Calculated properties

DFT (r2SCAN) run on TiNa2O3(001) surface [C2/c, no. 15], 7.5-Å-thick slab finished: calculated smallest direct gap = 3.920 eV
DFT (PBEsol) run on Cu5CoY6 [Immm, no. 71] finished: lowest optical phonon at the zone centre (negative if imaginary) = 50.89 cm⁻¹